monoclinic Cd3ZnSe4(010) slab (space group Cm, No. 8), d_slab = 4.2 Å; HSE06@PBE; electron affinity: 3.41 eV
orthorhombic YIn2N3(010) slab (space group Immm, No. 71), d_slab = 9.7 Å; HSEsol; electron affinity: 3.48 eV
orthorhombic aluminum orthotantalate (AlTaO4) (space group Pbcn, No. 60), (010) facet, d_slab = 5.6 Å; PBE; electron affinity: 2.99 eV
rhombohedral antimony tritelluride (Sb2Te3) (space group R-3m, No. 166), freestanding sheet, 2-layer; rSCAN; electron affinity: 4.22 eV
rock-salt KCl (space group Fm-3m), (001) surface, 12.4 Å film; PBEsol; electron affinity: 1.22 eV; vs observed: KCl (Fm-3m): electron affinity = 0.413 eV
trigonal tellurium(0001) slab, d_slab = 11.9 Å; PBEsol; electron affinity: 5.00 eV; vs observed: Te (P3121): electron affinity = 4.6 eV
Ge2SSe, freestanding sheet, with -1.2% equibiaxial strain applied in the sheet plane; PBEsol; electron affinity: 3.46 eV
corundum-type indium sesquioxide(0001) slab (space group R-3c, No. 167), d_slab = 7.3 Å; PBE+D3(BJ); electron affinity: 5.00 eV; vs observed: In2O3 (Ia-3): electron affinity = 4.5 eV
orthorhombic SiGe(001) slab (space group Pmma, No. 51), 16.6 Å layer with hydrogen surface passivation; LDA; electron affinity: 4.01 eV
monoclinic hafnium titanate (HfTiO4) (space group P21, No. 4), (001) facet, d_slab = 15.1 Å; PBE; electron affinity: 1.78 eV
InSbSTe2 (space group R3m), sheet, 3 layers; r2SCAN+D3(BJ) (remark: doubtful); electron affinity: 4.92 eV
monoclinic Ga4AlAs5(010) slab (space group Cm, No. 8), d_slab = 6.0 Å; HSE06@PBE; electron affinity: 4.64 eV